Relaxed structures from a DFT study of Co substituting for Al at the coincidence interface of RuAl(110) with N-terminated TiN(111)

They can include metastable forms and reference structures, such as a clean host or a free molecule. Learned potentials proposed many of the starting structures, and made any amorphous part.

A periodic cell (Al77CoN84Ru78Ti63, net moment 3.8 μB), relaxed in r2SCAN with the first 68 atoms held:
303
Lattice="-2.9827 8.4365 0 -17.8964 -4.2182 0 0.0428 -0.6317 20.9972" pbc="T T T"
Ti -6.276 -0.769 17.341
Ti -1.321 0.802 17.264
Ti -15.205 1.019 17.34
Ti -4.257 1.421 17.283
Ti -18.213 1.636 17.342
Ti -11.225 5.445 17.327
Ti -3.301 6.458 17.33
Ti -16.229 -4.036 17.393
Ti -11.24 -2.417 17.398
Ti -17.233 -1.185 17.447
Ti -9.238 -0.168 17.371
Ti -12.188 0.432 17.402
Ti -7.21 2.055 17.411
Ti -16.2 3.789 17.416
Ti -5.223 4.242 17.444
Ti -8.235 4.855 17.353
Ti -6.272 7.06 17.384
Ti -14.247 -1.791 17.511
Ti -10.185 2.658 17.452
Ti -13.209 3.204 17.458
Ti -2.273 3.633 17.485
N -17.883 -4.485 18.329
N -19.894 1.172 18.316
N -3.921 3.05 18.325
N -17.866 3.3 18.32
N -6.909 3.782 18.322
N -18.877 -1.853 18.401
N -2.942 0.342 18.428
N -14.887 2.618 18.404
N -9.933 4.431 18.433
N -4.916 5.973 18.383
N -15.898 -2.361 18.492
N -10.828 -0.698 18.526
N -16.986 0.495 18.493
N -5.899 0.877 18.505
N -8.864 1.602 18.53
N -11.845 2.06 18.506
N -12.892 4.904 18.521
N -12.853 -2.908 18.565
N -7.933 -1.406 18.616
N -13.88 -0.031 18.613
N -7.905 6.545 18.618
Ru -12.301 -0.96 19.931
Ru -15.267 -0.964 19.99
Ru -9.402 -0.799 20.03
Ru -6.415 -0.804 19.986
Al -1.974 1.276 20.005
Ru -18.279 -0.886 20.083
Ru -3.489 -0.833 20.1
Al -13.861 1.266 20.127
Ru -9.4 3.31 20.069
Ru -12.399 3.364 20.076
Al -10.833 5.459 20.068
Al -16.813 -3.007 20.161
Al -10.811 -3.02 20.215
Al -19.839 1.221 20.199
Al -16.813 1.253 20.227
Al -10.934 1.277 20.153
Al -7.927 1.266 20.227
Al -4.974 1.277 20.187
Ru -18.278 3.332 20.22
Ru -3.528 3.348 20.229
Ru -15.349 3.351 20.187
Ru -6.46 3.392 20.171
Al -7.901 5.463 20.235
Al -4.966 5.511 20.235
Ru -3.383 7.598 20.181
Al -13.825 -3.034 20.267
Ru -18.411 -2.358 1.169
Ru -15.411 -2.364 1.22
Ru -12.383 -2.336 1.228
Al -16.875 -0.257 1.25
Al -13.911 -0.261 1.246
Ru -15.365 1.832 1.181
Ru -12.413 1.833 1.157
Ru -9.448 1.834 1.208
Ru -18.372 1.864 1.207
Ru -6.46 1.865 1.218
Ru -3.457 1.897 1.182
Al -13.866 3.971 1.246
Al -10.919 3.966 1.206
Ru -12.385 6.112 1.185
Ru -9.461 6.097 1.154
Ru -6.479 6.095 1.246
Ru -3.479 6.082 1.212
Al -10.93 -0.245 1.263
Al -7.913 -0.24 1.277
Al -4.965 -0.229 1.272
Al -2.028 -0.238 1.263
Al -19.902 3.97 1.312
Al -16.862 3.97 1.318
Al -7.978 3.973 1.276
Al -4.99 3.987 1.346
Al -1.933 3.984 1.271
Al -16.917 -2.358 3.327
Al -13.902 -2.361 3.341
Al -10.899 -2.359 3.336
Ru -15.4 -0.252 3.343
Ru -12.414 -0.249 3.343
Al -19.872 1.869 3.342
Al -16.884 1.863 3.327
Al -13.903 1.858 3.319
Al -10.935 1.857 3.326
Al -7.936 1.863 3.341
Al -4.946 1.873 3.336
Al -1.987 1.869 3.329
Ru -12.405 3.965 3.32
Ru -9.449 3.968 3.332
Al -10.917 6.08 3.326
Al -7.968 6.081 3.331
Al -4.961 6.083 3.346
Ru -18.379 -0.241 3.36
Ru -9.426 -0.248 3.358
Ru -6.447 -0.242 3.352
Ru -3.479 -0.236 3.36
Ru -18.377 3.969 3.372
Ru -15.377 3.969 3.353
Ru -6.466 3.971 3.377
Ru -3.462 3.979 3.373
Ru -3.49 8.191 3.365
Ru -15.395 -2.356 5.436
Ru -12.397 -2.361 5.444
Ru -9.425 -2.361 5.443
Ru -15.412 1.865 5.446
Ru -12.431 1.865 5.428
Ru -9.419 1.867 5.423
Ru -9.437 6.078 5.446
Ru -6.45 6.085 5.44
Ru -18.404 -2.351 5.455
Al -16.899 -0.248 5.47
Al -13.909 -0.247 5.46
Al -10.924 -0.244 5.455
Al -7.915 -0.243 5.468
Al -4.968 -0.248 5.476
Al -2.004 -0.241 5.464
Ru -18.408 1.864 5.498
Ru -6.434 1.869 5.467
Ru -3.487 1.87 5.48
Al -19.876 3.994 5.452
Al -16.87 3.974 5.475
Al -13.898 3.968 5.472
Al -10.939 3.966 5.462
Al -7.948 3.976 5.461
Al -4.946 3.984 5.475
Al -1.987 3.96 5.471
Ru -3.439 6.09 5.495
Al -16.911 -2.359 7.479
Al -10.877 -2.358 7.541
Al -13.877 -2.349 7.498
Al -13.954 1.854 7.529
Al -10.899 1.852 7.454
Al -7.907 1.862 7.522
Al -2.025 1.863 7.546
Al -10.918 6.066 7.527
Al -7.969 6.074 7.519
Al -4.965 6.08 7.544
Ru -9.407 -0.257 7.551
Ru -6.422 -0.261 7.645
Ru -3.496 -0.273 7.616
Ru -0.511 -0.279 7.565
Ru -18.432 -0.2 7.619
Ru -15.415 -0.25 7.59
Ru -12.409 -0.243 7.588
Co -19.873 1.878 7.589
Al -16.894 1.871 7.561
Al -4.967 1.866 7.591
Ru -12.432 3.945 7.619
Ru -18.381 3.953 7.586
Ru -15.375 3.981 7.633
Ru -9.425 3.971 7.581
Ru -6.432 3.996 7.592
Ru -3.454 4.022 7.648
Al -19.919 4.011 9.538
Ru -18.393 -2.362 9.586
Ru -15.461 -2.356 9.569
Ru -12.455 -2.385 9.624
Al -16.92 -0.276 9.566
Al -10.875 -0.3 9.559
Al -7.942 -0.258 9.559
Al -13.905 -0.235 9.595
Al -2.047 -0.213 9.582
Ru -9.381 1.814 9.625
Ru -12.321 1.858 9.568
Al -10.87 3.927 9.609
Al -7.916 3.936 9.568
Al -4.913 3.919 9.641
Al -16.919 4.002 9.642
Ru -9.371 -2.397 9.696
Al -5.008 -0.255 9.729
Ru -3.441 1.843 9.71
Ru -15.453 1.874 9.714
Ru -6.441 1.892 9.725
Al -1.977 3.936 9.695
Ru -18.454 1.947 9.814
Al -13.871 3.934 9.787
Ru -9.429 6.009 9.809
Ru -6.445 5.998 9.769
Ru -3.547 6.146 9.848
N -7.937 -1.339 11.177
N -0.007 -0.323 11.233
N -1.963 5.246 11.183
N -7.911 6.615 11.179
N -2.952 0.305 11.27
N -16.764 0.498 11.294
N -3.994 3.148 11.286
N -17.841 3.349 11.304
N -6.976 3.606 11.264
N -9.943 4.329 11.29
N -5.011 5.913 11.268
N -18.849 -1.622 11.376
N -10.93 -0.768 11.41
N -5.909 0.776 11.364
N -14.865 2.844 11.397
N -12.901 4.864 11.367
N -12.875 -2.965 11.471
N -15.872 -2.311 11.475
N -13.847 -0.184 11.479
N -8.933 1.424 11.474
N -11.921 2.157 11.472
Ti -10.619 0.964 12.349
Ti -13.572 1.576 12.305
Ti -2.633 2.004 12.336
Ti -16.509 2.173 12.347
Ti -5.655 2.549 12.344
Ti -19.492 2.778 12.296
Ti -14.528 -3.41 12.407
Ti -17.54 -2.796 12.374
Ti -9.57 -1.853 12.412
Ti -7.607 0.351 12.441
Ti -8.631 3.152 12.383
Ti -3.653 4.78 12.392
Ti -6.601 5.375 12.425
Ti -4.6 7.625 12.399
Ti -12.542 -1.25 12.468
Ti -15.527 -0.646 12.451
Ti -4.618 -0.237 12.468
Ti -18.532 -0.034 12.465
Ti -11.585 3.786 12.513
Ti -14.52 4.405 12.531
Ti -9.566 5.975 12.456
N -1.314 0.848 13.636
N -18.192 1.664 13.63
N -2.296 3.661 13.645
N -5.278 4.232 13.635
N -8.251 4.836 13.65
N -3.288 6.456 13.607
N -6.276 7.038 13.641
N -16.223 -4.012 13.669
N -11.217 -2.377 13.749
N -14.211 -1.804 13.743
N -17.198 -1.175 13.689
N -6.277 -0.794 13.684
N -9.249 -0.189 13.715
N -12.222 0.428 13.739
N -15.202 1.047 13.695
N -4.285 1.444 13.654
N -7.26 2.023 13.679
N -10.237 2.627 13.714
N -13.211 3.227 13.743
N -16.203 3.839 13.735
N -11.227 5.465 13.692
Ti -17.865 -4.541 14.816
Ti -2.969 0.265 14.841
Ti -15.884 -2.303 14.931
Ti -18.878 -1.711 14.866
Ti -7.904 -1.324 14.908
Ti -10.86 -0.723 14.929
Ti -13.874 -0.131 14.937
Ti -16.87 0.496 14.897
Ti -5.947 0.879 14.887
Ti -19.866 1.12 14.859
Ti -8.913 1.498 14.926
Ti -11.902 2.095 14.938
Ti -14.862 2.699 14.927
Ti -3.94 3.112 14.855
Ti -17.857 3.293 14.864
Ti -6.929 3.71 14.868
Ti -9.895 4.328 14.907
Ti -4.98 5.931 14.867
Ti -7.938 6.531 14.887
Ti -12.891 -2.904 14.98
Ti -12.874 4.944 14.954
N -1.643 -0.851 16.046
N -14.534 -3.433 16.127
N -17.537 -2.849 16.061
N -4.616 -0.257 16.103
N -18.538 -0.058 16.099
N -7.591 0.371 16.145
N -13.547 1.547 16.148
N -2.631 1.98 16.052
N -16.541 2.165 16.105
N -5.605 2.581 16.08
N -19.53 2.795 16.052
N -8.581 3.184 16.115
N -11.557 3.764 16.139
N -3.621 4.779 16.057
N -6.593 5.396 16.079
N -9.565 6.001 16.111
N -9.566 -1.829 16.155
N -12.555 -1.248 16.189
N -15.546 -0.674 16.166
N -10.564 0.977 16.159
N -14.528 4.362 16.157

A periodic cell (Al77CoN84Ru78Ti63, net moment 3 μB), relaxed in r2SCAN with the first 68 atoms held:
303
Lattice="-2.9827 8.4365 0 -17.8964 -4.2182 0 0.0428 -0.6317 20.9972" pbc="T T T"
Ti -6.276 -0.769 17.341
Ti -1.321 0.802 17.264
Ti -15.205 1.019 17.34
Ti -4.257 1.421 17.283
Ti -18.213 1.636 17.342
Ti -11.225 5.445 17.327
Ti -3.301 6.458 17.33
Ti -16.229 -4.036 17.393
Ti -11.24 -2.417 17.398
Ti -17.233 -1.185 17.447
Ti -9.238 -0.168 17.371
Ti -12.188 0.432 17.402
Ti -7.21 2.055 17.411
Ti -16.2 3.789 17.416
Ti -5.223 4.242 17.444
Ti -8.235 4.855 17.353
Ti -6.272 7.06 17.384
Ti -14.247 -1.791 17.511
Ti -10.185 2.658 17.452
Ti -13.209 3.204 17.458
Ti -2.273 3.633 17.485
N -17.883 -4.485 18.329
N -19.894 1.172 18.316
N -3.921 3.05 18.325
N -17.866 3.3 18.32
N -6.909 3.782 18.322
N -18.877 -1.853 18.401
N -2.942 0.342 18.428
N -14.887 2.618 18.404
N -9.933 4.431 18.433
N -4.916 5.973 18.383
N -15.898 -2.361 18.492
N -10.828 -0.698 18.526
N -16.986 0.495 18.493
N -5.899 0.877 18.505
N -8.864 1.602 18.53
N -11.845 2.06 18.506
N -12.892 4.904 18.521
N -12.853 -2.908 18.565
N -7.933 -1.406 18.616
N -13.88 -0.031 18.613
N -7.905 6.545 18.618
Ru -12.301 -0.96 19.931
Ru -15.267 -0.964 19.99
Ru -9.402 -0.799 20.03
Ru -6.415 -0.804 19.986
Al -1.974 1.276 20.005
Ru -18.279 -0.886 20.083
Ru -3.489 -0.833 20.1
Al -13.861 1.266 20.127
Ru -9.4 3.31 20.069
Ru -12.399 3.364 20.076
Al -10.833 5.459 20.068
Al -16.813 -3.007 20.161
Al -10.811 -3.02 20.215
Al -19.839 1.221 20.199
Al -16.813 1.253 20.227
Al -10.934 1.277 20.153
Al -7.927 1.266 20.227
Al -4.974 1.277 20.187
Ru -18.278 3.332 20.22
Ru -3.528 3.348 20.229
Ru -15.349 3.351 20.187
Ru -6.46 3.392 20.171
Al -7.901 5.463 20.235
Al -4.966 5.511 20.235
Ru -3.383 7.598 20.181
Al -13.825 -3.034 20.267
Ru -18.41 -2.352 1.167
Ru -15.41 -2.355 1.219
Ru -12.382 -2.332 1.229
Al -13.907 -0.256 1.246
Al -16.873 -0.25 1.246
Ru -15.363 1.838 1.182
Ru -12.412 1.837 1.159
Ru -9.447 1.838 1.208
Ru -18.37 1.869 1.206
Ru -6.459 1.868 1.218
Ru -3.456 1.898 1.179
Al -13.864 3.976 1.246
Al -10.918 3.969 1.207
Ru -12.384 6.115 1.185
Ru -9.461 6.1 1.154
Ru -6.478 6.098 1.246
Ru -3.478 6.086 1.211
Al -10.93 -0.241 1.264
Al -7.913 -0.236 1.275
Al -4.965 -0.227 1.269
Al -2.025 -0.235 1.256
Al -19.899 3.975 1.307
Al -16.862 3.976 1.319
Al -7.978 3.976 1.276
Al -4.988 3.99 1.346
Al -1.933 3.989 1.266
Al -13.895 -2.35 3.342
Al -10.896 -2.351 3.337
Al -16.912 -2.347 3.326
Ru -15.399 -0.241 3.34
Ru -12.41 -0.241 3.346
Ru -6.446 -0.235 3.348
Al -19.87 1.88 3.34
Al -16.88 1.875 3.328
Al -13.898 1.865 3.322
Al -10.93 1.866 3.329
Al -7.934 1.872 3.342
Al -4.946 1.88 3.337
Al -1.987 1.878 3.327
Ru -12.402 3.973 3.322
Ru -9.447 3.979 3.333
Al -10.914 6.088 3.328
Al -7.967 6.089 3.332
Al -4.961 6.09 3.344
Ru -18.377 -0.235 3.351
Ru -9.424 -0.241 3.357
Ru -3.474 -0.229 3.351
Ru -18.378 3.987 3.37
Ru -15.373 3.978 3.354
Ru -6.465 3.979 3.376
Ru -3.454 3.982 3.368
Ru -3.487 8.207 3.355
Ru -9.42 -2.352 5.446
Ru -18.402 -2.334 5.443
Ru -15.395 -2.345 5.432
Ru -12.39 -2.349 5.448
Ru -15.398 1.877 5.449
Ru -12.421 1.874 5.434
Ru -9.412 1.877 5.427
Ru -6.455 6.1 5.445
Al -16.894 -0.231 5.47
Al -13.904 -0.239 5.462
Al -10.912 -0.235 5.461
Al -7.914 -0.233 5.46
Al -4.964 -0.231 5.456
Al -2.003 -0.223 5.458
Ru -18.377 1.884 5.46
Ru -6.431 1.878 5.471
Ru -3.48 1.887 5.475
Al -19.879 3.994 5.458
Al -16.862 3.989 5.477
Al -13.891 3.979 5.475
Al -10.932 3.976 5.462
Al -7.944 3.986 5.457
Al -4.948 3.994 5.468
Al -1.983 3.997 5.478
Ru -9.434 6.093 5.453
Ru -3.469 6.103 5.455
Al -16.914 -2.333 7.477
Al -13.873 -2.335 7.501
Al -10.865 -2.347 7.546
Al -13.946 1.866 7.534
Al -10.882 1.858 7.459
Al -7.892 1.875 7.524
Al -2.022 1.889 7.541
Al -10.913 6.072 7.527
Al -7.96 6.079 7.53
Al -4.954 6.108 7.529
Ru -6.394 -0.251 7.645
Ru -18.416 -0.193 7.61
Ru -15.406 -0.23 7.595
Ru -12.394 -0.231 7.591
Ru -9.377 -0.248 7.561
Ru -3.521 -0.249 7.61
Ru -0.521 -0.238 7.565
Al -19.876 1.903 7.554
Al -16.906 1.893 7.554
Al -4.96 1.894 7.596
Ru -18.37 3.999 7.585
Ru -15.366 3.991 7.638
Ru -12.42 3.952 7.624
Ru -9.414 3.979 7.582
Ru -6.428 4.016 7.593
Ru -3.476 4.028 7.643
Al -19.921 4.053 9.533
Ru -12.446 -2.371 9.624
Ru -18.401 -2.324 9.598
Ru -15.465 -2.324 9.577
Al -10.857 -0.289 9.562
Al -16.929 -0.238 9.57
Al -13.895 -0.219 9.597
Al -7.888 -0.246 9.584
Al -2.053 -0.183 9.563
Ru -9.359 1.82 9.623
Ru -12.305 1.868 9.569
Al -10.855 3.935 9.608
Al -16.923 4.016 9.645
Al -7.895 3.955 9.574
Ru -9.35 -2.382 9.704
Ru -15.454 1.89 9.71
Ru -6.422 1.903 9.725
Ru -3.441 1.859 9.705
Al -4.914 3.962 9.658
Al -1.991 3.969 9.658
Co -4.989 -0.26 9.791
Ru -18.479 1.975 9.793
Al -13.861 3.945 9.791
Ru -9.396 6.015 9.807
Ru -6.46 6.066 9.757
Ru -3.55 6.202 9.867
N -7.955 -1.331 11.197
N -0.002 -0.342 11.24
N -1.955 5.236 11.182
N -7.926 6.553 11.19
N -2.941 0.3 11.259
N -16.754 0.485 11.318
N -3.992 3.145 11.288
N -17.837 3.346 11.306
N -6.985 3.581 11.269
N -9.944 4.329 11.289
N -5.022 5.872 11.261
N -18.841 -1.642 11.399
N -10.937 -0.769 11.409
N -5.953 0.791 11.371
N -14.862 2.838 11.398
N -12.903 4.865 11.366
N -12.875 -2.97 11.467
N -15.87 -2.319 11.479
N -13.848 -0.186 11.48
N -8.939 1.421 11.48
N -11.925 2.152 11.475
Ti -13.574 1.571 12.312
Ti -2.627 1.999 12.334
Ti -5.653 2.545 12.349
Ti -19.485 2.769 12.288
Ti -14.525 -3.42 12.408
Ti -17.532 -2.811 12.377
Ti -9.571 -1.855 12.41
Ti -4.623 -0.228 12.422
Ti -10.624 0.963 12.353
Ti -16.505 2.169 12.356
Ti -8.637 3.146 12.387
Ti -3.652 4.767 12.389
Ti -6.607 5.367 12.424
Ti -4.602 7.615 12.382
Ti -12.542 -1.255 12.469
Ti -15.523 -0.653 12.457
Ti -18.523 -0.038 12.456
Ti -7.619 0.349 12.462
Ti -11.59 3.783 12.511
Ti -14.523 4.401 12.535
Ti -9.572 5.968 12.463
N -1.316 0.834 13.635
N -4.287 1.434 13.644
N -18.193 1.657 13.633
N -2.295 3.653 13.646
N -5.281 4.227 13.639
N -3.291 6.448 13.606
N -6.283 7.034 13.63
N -16.223 -4.02 13.672
N -14.21 -1.809 13.747
N -17.198 -1.184 13.693
N -6.274 -0.798 13.681
N -9.256 -0.191 13.721
N -12.225 0.426 13.742
N -15.201 1.043 13.7
N -7.265 2.021 13.687
N -10.242 2.624 13.718
N -13.213 3.226 13.745
N -16.203 3.835 13.737
N -8.253 4.83 13.656
N -11.233 5.461 13.695
N -11.222 -2.38 13.752
Ti -17.869 -4.548 14.814
Ti -2.976 0.259 14.832
Ti -15.883 -2.308 14.934
Ti -18.88 -1.715 14.867
Ti -7.91 -1.328 14.912
Ti -10.863 -0.725 14.931
Ti -13.876 -0.133 14.939
Ti -16.871 0.491 14.9
Ti -5.949 0.872 14.887
Ti -19.865 1.113 14.86
Ti -8.918 1.496 14.934
Ti -11.903 2.095 14.938
Ti -14.862 2.697 14.93
Ti -3.943 3.105 14.857
Ti -17.859 3.289 14.866
Ti -6.931 3.705 14.872
Ti -9.897 4.325 14.909
Ti -4.982 5.923 14.868
Ti -7.943 6.529 14.884
Ti -12.895 -2.907 14.982
Ti -12.875 4.942 14.954
N -1.645 -0.854 16.043
N -14.535 -3.436 16.129
N -17.538 -2.853 16.061
N -4.616 -0.26 16.101
N -18.539 -0.063 16.1
N -7.592 0.37 16.147
N -13.548 1.546 16.15
N -2.632 1.974 16.05
N -16.542 2.162 16.106
N -5.606 2.577 16.08
N -19.531 2.791 16.052
N -8.583 3.183 16.118
N -11.559 3.763 16.141
N -3.623 4.776 16.055
N -6.595 5.396 16.078
N -9.566 6 16.11
N -9.569 -1.831 16.157
N -12.557 -1.25 16.191
N -15.547 -0.677 16.168
N -10.566 0.975 16.161
N -14.529 4.361 16.158

A periodic cell (Al77CoN84Ru78Ti63, net moment 3.7 μB), relaxed in r2SCAN with the first 68 atoms held:
303
Lattice="-2.9827 8.4365 0 -17.8964 -4.2182 0 0.0428 -0.6317 20.9972" pbc="T T T"
Ti -6.276 -0.769 17.341
Ti -1.321 0.802 17.264
Ti -15.205 1.019 17.34
Ti -4.257 1.421 17.283
Ti -18.213 1.636 17.342
Ti -11.225 5.445 17.327
Ti -3.301 6.458 17.33
Ti -16.229 -4.036 17.393
Ti -11.24 -2.417 17.398
Ti -17.233 -1.185 17.447
Ti -9.238 -0.168 17.371
Ti -12.188 0.432 17.402
Ti -7.21 2.055 17.411
Ti -16.2 3.789 17.416
Ti -5.223 4.242 17.444
Ti -8.235 4.855 17.353
Ti -6.272 7.06 17.384
Ti -14.247 -1.791 17.511
Ti -10.185 2.658 17.452
Ti -13.209 3.204 17.458
Ti -2.273 3.633 17.485
N -17.883 -4.485 18.329
N -19.894 1.172 18.316
N -3.921 3.05 18.325
N -17.866 3.3 18.32
N -6.909 3.782 18.322
N -18.877 -1.853 18.401
N -2.942 0.342 18.428
N -14.887 2.618 18.404
N -9.933 4.431 18.433
N -4.916 5.973 18.383
N -15.898 -2.361 18.492
N -10.828 -0.698 18.526
N -16.986 0.495 18.493
N -5.899 0.877 18.505
N -8.864 1.602 18.53
N -11.845 2.06 18.506
N -12.892 4.904 18.521
N -12.853 -2.908 18.565
N -7.933 -1.406 18.616
N -13.88 -0.031 18.613
N -7.905 6.545 18.618
Ru -12.301 -0.96 19.931
Ru -15.267 -0.964 19.99
Ru -9.402 -0.799 20.03
Ru -6.415 -0.804 19.986
Al -1.974 1.276 20.005
Ru -18.279 -0.886 20.083
Ru -3.489 -0.833 20.1
Al -13.861 1.266 20.127
Ru -9.4 3.31 20.069
Ru -12.399 3.364 20.076
Al -10.833 5.459 20.068
Al -16.813 -3.007 20.161
Al -10.811 -3.02 20.215
Al -19.839 1.221 20.199
Al -16.813 1.253 20.227
Al -10.934 1.277 20.153
Al -7.927 1.266 20.227
Al -4.974 1.277 20.187
Ru -18.278 3.332 20.22
Ru -3.528 3.348 20.229
Ru -15.349 3.351 20.187
Ru -6.46 3.392 20.171
Al -7.901 5.463 20.235
Al -4.966 5.511 20.235
Ru -3.383 7.598 20.181
Al -13.825 -3.034 20.267
Ru -18.412 -2.359 1.167
Ru -15.411 -2.361 1.219
Ru -12.383 -2.337 1.228
Al -16.875 -0.256 1.246
Al -13.91 -0.261 1.246
Ru -15.364 1.832 1.18
Ru -12.412 1.831 1.157
Ru -9.448 1.832 1.208
Ru -18.372 1.863 1.206
Ru -6.459 1.862 1.219
Ru -3.456 1.892 1.181
Al -13.864 3.97 1.245
Al -10.92 3.964 1.206
Ru -12.385 6.111 1.184
Ru -9.461 6.094 1.154
Ru -6.478 6.092 1.246
Ru -3.48 6.079 1.211
Al -10.93 -0.247 1.265
Al -7.913 -0.242 1.278
Al -4.966 -0.232 1.271
Al -2.027 -0.241 1.259
Al -19.902 3.968 1.306
Al -16.863 3.971 1.317
Al -7.976 3.97 1.275
Al -4.989 3.983 1.347
Al -1.934 3.982 1.266
Al -16.916 -2.359 3.327
Al -13.899 -2.36 3.343
Al -10.899 -2.362 3.338
Ru -15.403 -0.251 3.341
Ru -12.415 -0.253 3.345
Al -19.873 1.868 3.338
Al -16.883 1.864 3.324
Al -13.899 1.854 3.322
Al -10.934 1.85 3.329
Al -7.936 1.857 3.342
Al -4.945 1.867 3.339
Al -1.989 1.865 3.329
Ru -15.376 3.967 3.348
Ru -12.403 3.959 3.317
Ru -9.447 3.962 3.328
Al -10.915 6.074 3.324
Al -7.968 6.075 3.33
Al -4.963 6.077 3.345
Ru -9.424 -0.255 3.36
Ru -18.38 -0.248 3.352
Ru -6.445 -0.247 3.353
Ru -3.477 -0.242 3.357
Ru -18.383 3.976 3.365
Ru -6.466 3.965 3.377
Ru -3.456 3.969 3.37
Ru -3.491 8.194 3.356
Ru -18.405 -2.356 5.449
Ru -15.402 -2.359 5.432
Ru -12.396 -2.367 5.45
Ru -9.42 -2.374 5.442
Ru -15.405 1.863 5.445
Ru -12.426 1.858 5.438
Ru -9.417 1.857 5.427
Ru -9.435 6.073 5.446
Ru -6.459 6.078 5.442
Al -16.9 -0.251 5.473
Al -13.906 -0.256 5.462
Al -10.923 -0.253 5.458
Al -7.916 -0.251 5.469
Al -4.965 -0.249 5.474
Al -2.003 -0.248 5.465
Ru -18.381 1.863 5.456
Ru -6.433 1.862 5.467
Ru -3.478 1.866 5.481
Al -19.881 3.974 5.457
Al -16.872 3.973 5.458
Al -13.894 3.962 5.463
Al -10.932 3.957 5.451
Al -7.95 3.966 5.458
Al -4.948 3.974 5.474
Al -1.983 3.973 5.482
Ru -3.469 6.08 5.456
Al -16.917 -2.361 7.486
Al -13.887 -2.352 7.491
Al -10.862 -2.359 7.534
Al -13.96 1.838 7.527
Al -10.893 1.836 7.459
Al -16.913 1.866 7.542
Al -7.903 1.858 7.522
Al -10.91 6.058 7.521
Al -7.973 6.067 7.524
Al -4.953 6.074 7.536
Ru -12.404 -0.254 7.607
Ru -9.404 -0.266 7.559
Ru -6.422 -0.266 7.644
Ru -3.499 -0.283 7.616
Ru -0.515 -0.274 7.57
Ru -18.415 -0.224 7.623
Ru -15.413 -0.249 7.597
Al -19.868 1.871 7.554
Al -4.963 1.865 7.592
Al -2.017 1.857 7.557
Ru -12.44 3.922 7.63
Ru -18.361 3.972 7.573
Ru -15.36 3.983 7.638
Ru -9.433 3.96 7.578
Ru -6.438 3.997 7.591
Ru -3.469 3.997 7.644
Al -19.906 4.014 9.526
Ru -18.383 -2.378 9.614
Ru -12.458 -2.429 9.607
Ru -15.456 -2.349 9.58
Al -16.922 -0.273 9.573
Al -10.876 -0.321 9.582
Al -7.939 -0.27 9.561
Al -13.897 -0.248 9.608
Al -2.047 -0.218 9.582
Ru -9.374 1.799 9.622
Ru -12.319 1.876 9.564
Al -10.856 3.912 9.623
Al -7.917 3.93 9.567
Al -4.907 3.921 9.643
Al -16.937 3.987 9.642
Ru -9.366 -2.447 9.682
Al -5.008 -0.262 9.727
Ru -3.442 1.834 9.722
Ru -15.46 1.895 9.697
Ru -6.439 1.889 9.724
Al -1.976 3.928 9.678
Ru -18.468 1.944 9.807
Co -13.879 3.922 9.751
Ru -9.431 6.003 9.811
Ru -6.438 5.995 9.766
Ru -3.54 6.156 9.863
N -7.94 -1.342 11.175
N -0.007 -0.315 11.228
N -1.964 5.239 11.182
N -7.91 6.614 11.179
N -2.949 0.3 11.276
N -16.755 0.494 11.299
N -3.996 3.145 11.29
N -17.844 3.347 11.31
N -6.976 3.606 11.265
N -9.936 4.332 11.297
N -5.012 5.906 11.269
N -18.853 -1.624 11.388
N -10.925 -0.75 11.434
N -5.91 0.775 11.363
N -14.864 2.792 11.409
N -12.883 4.895 11.379
N -12.89 -2.942 11.466
N -15.876 -2.308 11.479
N -13.853 -0.171 11.487
N -8.929 1.43 11.477
N -11.911 2.155 11.471
Ti -13.568 1.582 12.32
Ti -2.633 2.002 12.339
Ti -5.655 2.548 12.345
Ti -19.497 2.782 12.289
Ti -14.539 -3.411 12.415
Ti -17.54 -2.798 12.382
Ti -9.571 -1.832 12.424
Ti -7.604 0.355 12.442
Ti -10.613 0.975 12.354
Ti -16.51 2.176 12.352
Ti -8.627 3.154 12.387
Ti -3.652 4.774 12.395
Ti -6.601 5.375 12.427
Ti -4.604 7.625 12.398
Ti -12.543 -1.24 12.469
Ti -15.529 -0.643 12.457
Ti -4.616 -0.237 12.467
Ti -18.538 -0.03 12.459
Ti -11.589 3.795 12.511
Ti -14.51 4.425 12.456
Ti -9.564 5.978 12.457
N -1.314 0.847 13.64
N -18.194 1.664 13.633
N -2.297 3.66 13.648
N -5.278 4.231 13.637
N -3.288 6.456 13.607
N -6.275 7.037 13.641
N -16.223 -4.013 13.669
N -11.221 -2.38 13.742
N -14.211 -1.802 13.747
N -17.199 -1.174 13.693
N -6.277 -0.793 13.685
N -9.245 -0.184 13.722
N -12.222 0.431 13.744
N -15.203 1.045 13.705
N -4.285 1.443 13.656
N -7.259 2.024 13.681
N -10.237 2.631 13.718
N -13.216 3.235 13.735
N -16.201 3.84 13.729
N -8.251 4.837 13.652
N -11.224 5.468 13.696
Ti -17.864 -4.542 14.817
Ti -2.969 0.264 14.841
Ti -15.883 -2.303 14.935
Ti -18.879 -1.709 14.868
Ti -7.903 -1.324 14.911
Ti -10.863 -0.721 14.933
Ti -13.875 -0.132 14.944
Ti -16.87 0.497 14.9
Ti -5.947 0.88 14.888
Ti -19.865 1.119 14.86
Ti -8.912 1.498 14.929
Ti -11.897 2.093 14.944
Ti -14.863 2.708 14.919
Ti -3.941 3.113 14.857
Ti -17.861 3.29 14.867
Ti -6.929 3.71 14.87
Ti -9.896 4.33 14.909
Ti -12.876 4.943 14.948
Ti -4.981 5.931 14.867
Ti -7.936 6.532 14.888
Ti -12.889 -2.91 14.969
N -1.643 -0.851 16.047
N -14.532 -3.433 16.126
N -17.537 -2.849 16.062
N -4.615 -0.257 16.104
N -18.539 -0.058 16.1
N -7.59 0.372 16.147
N -13.548 1.55 16.146
N -2.632 1.98 16.053
N -16.541 2.167 16.104
N -5.605 2.581 16.081
N -19.53 2.795 16.053
N -8.581 3.185 16.117
N -11.558 3.766 16.139
N -3.621 4.779 16.057
N -6.593 5.396 16.08
N -9.565 6.002 16.112
N -9.567 -1.83 16.154
N -12.554 -1.25 16.189
N -15.547 -0.675 16.168
N -10.564 0.977 16.16
N -14.529 4.363 16.154
